Computed values

compound	symmetry	method	absorption of a small sphere in water (400 to 700 nm) [μm²/μm³]	absorption of a small sphere in water (700 to 1350 nm) [μm²/μm³]
cubic intermetallic ScNiCuSn	#216	r2SCAN	14	4.6
monoclinic NiSe2Br	#12	r2SCAN+rVV10	22	4.7
orthorhombic calcium scandium palladium germanide (CaSc2Pd4Ge4)	#71	r2SCAN	13	5.1
cubic cerium nickel palladium hydride (CeNi4PdH7)	#216	r2SCAN	21	4.9
Cu3Au2Zn8	Cmmm	r2SCAN	16	1.6
tetragonal intermetallic YScSn	#129	r2SCAN	19	4.6
tetragonal lanthanum scandium silicide (La2ScSi2)	#127	r2SCAN	16	5.1
YSc2Pt3	P4/mmm	r2SCAN	31	5.8
orthorhombic calcium copper germanide (Ca3Cu4Ge4)	#71	r2SCAN	15	11
Ir2Zn5	C2/c	r2SCAN	17	4.9
orthorhombic intermetallic Zr2Ti	#62	r2SCAN	13	3.7
orthorhombic intermetallic LaPd2Al3	#63	r2SCAN	19	5.7